Calculated properties

We ran r²SCAN on K2BaO2 (P-3m1) and found that its electronic permittivity by r2SCAN is 3.33.